## CoSi2 (space group Fm-3m), niobium interstitial (Nb_i)
RPBE + defect scattering theory results
remark: not checked against measurements
residual resistivity in the dilute limit: 9.54 μΩ cm per at.%

## In-Ga-O in the amorphous phase (In:Ga at. ratio 3:1), O atom (bonded to 2 In and 1 Ga at 1.82 to 2.13 Å), defect-free, quenched sample 3
r²SCAN with semicore states results
remark: such values missed their lab check; a learned potential made the glass
quadrupole coupling C_Q of ¹⁷O: -3.19 MHz

## gaseous WO2I⁻, singlet, anion of: iododioxotungsten
ωB97X-D3(BJ) results
harmonic wavenumber (mode 1 of 6 in ascending order): 102 cm-1
harmonic wavenumber (mode 2 of 6 in ascending order): 114 cm-1
harmonic wavenumber (mode 3 of 6 in ascending order): 176 cm-1
harmonic wavenumber (mode 4 of 6 in ascending order): 307 cm-1
harmonic wavenumber (mode 5 of 6 in ascending order): 945 cm-1
harmonic wavenumber (mode 6 of 6 in ascending order): 1010 cm-1

## RhSi (space group P213), unsupported Ø 0.75 nm nanowire with [111] axial orientation, made, 28 atoms per repeat, as Rh14Si14
RPBE on rescaled r²SCAN geometries results
remark: not checked against measurements; partly reconstructed from the ideal cut
excess energy over the bulk crystal (0 K): 0.748 eV/atom
excess energy per nominal surface area (0 K): 1.71 J/m²